{"compound": "MoTa2", "space_group": "#164", "method": "r2SCAN+SOC", "density of states within about 0.4 eV of the Fermi level [states/eV per atom]": 0.956}
{"compound": "TiNbCo6", "space_group": "Fm-3m", "method": "AM05", "density of states within about 0.4 eV of the Fermi level [states/eV per atom]": 1.308}
{"compound": "Cu5Pd3", "space_group": "#65", "system": "neutral O interstitial defect, 32-atom cell", "method": "SG4", "density of states within about 0.4 eV of the Fermi level [states/eV per atom]": 0.580}
{"compound": "La2Rh2Au", "space_group": "Cmmm", "system": "neutral Au-on-Rh antisite, 25-atom cell", "method": "r2SCAN meta-GGA", "density of states within about 0.4 eV of the Fermi level [states/eV per atom]": 0.614}
{"compound": "ordered Zr0.5Ti0.5Sb", "space_group": "#4", "method": "r2SCAN+SOC", "density of states within about 0.4 eV of the Fermi level [states/eV per atom]": 0.519}
{"compound": "Au4BiIn7", "space_group": "#215", "system": "Cd at the In position (site 1 of 3), 1 in 14", "method": "HSE06 hybrid DFT", "density of states within about 0.4 eV of the Fermi level [states/eV per atom]": 0.304}
{"compound": "CsCl-type InRh", "space_group": "#221", "system": "Hf at the Rh position, 1 in 16", "method": "DFT (PBEsol)", "density of states within about 0.4 eV of the Fermi level [states/eV per atom]": 0.536}
{"compound": "CoNi3", "space_group": "#12", "method": "mBEEF", "density of states within about 0.4 eV of the Fermi level [states/eV per atom]": 0.955, "spin polarisation near the Fermi level [%]": -70.52, "largest spin moment on one atom [μB]": 1.854, "expt.": "CoNi3 (Fm-3m): ordered moment = 1.9 μB (for Co, neutron diffraction)"}